Computed values

Formula	System	Functional	Remark	⁷¹Ga quadrupole coupling C_Q (eQV_zz/h) [MHz]
amorphous InGaZnO4 (cooled at 270 K/ps)	Ga atom (bonded to 4 O; 2.49 Å from the defect) at interstitial H (charge -1; as a hydroxyl; nearest metals Ga at 2.5 Å, Zn at 2.6 Å, Ga at 2.6 Å, In at 2.8 Å and Ga at 3.0 Å)	HSE06 on r2SCAN geometries	such values missed their lab check; a learned potential made the glass; metals trap two of the electrons, and in HSE06 such forms are almost never as stable as charge +1; includes a lasting rearrangement of the glass; the sign means little, as η is near 1	-22.9